MgCd2ZnTe4 in R3m (-2.25% biaxial strain in the (0001) plane) was studied in GGA-PBEsol, where its orientationally averaged effective hole mass (harmonic average) equals 0.255 m₀, its strain-induced change in total energy equals 8.078 meV atom⁻¹ and its direction-averaged in-plane stress σip (positive for tension) equals -1.722 GPa.